[r2SCAN] monoclinic C5 Ge3 Pb3 Si4 Sn1 (Pm): average distance between Sn and its 2 nearest neighbours = 2.172 angstrom, average distance between Pb and its 2 nearest neighbours = 2.325 angstrom